[PBE+rVV10L] AuAgIn2Sn6 in C2 (remark: doubtful: it includes the strain energy of another functional's geometry): formation energy = -0.06 eV/atom